First-principles data

Within DFT-r2SCAN, Ta$_{5}$VCN$_{5}$ (P3m1) is found to have a ΔH$_{f}$ of -1.1 eV per atom. Within r²SCAN+rVV10+SOC, Mg$_{3}$IrAu$_{2}$ (P4/mmm) (remark: doubtful: it includes the strain energy of another functional's geometry) is found to have a ΔH$_{f}$ of -0.5 eV per atom. Au$_{2}$InAg$_{2}$Sb (P$\bar{4}$m2) was studied in DFT-HSE06, where its ΔH$_{f}$ equals -0.1 eV per atom. TaCo2Cu (P4/mmm) was studied in DFT-r2SCAN, where its ΔH$_{f}$ equals 0.0 eV per atom.